Sr$_{4}$Y$_{6}$Pt$_{7}$Si$_{3}$ (space group Amm2), no spin; r2SCAN+rVV10; volume 23.6 Å³ per atom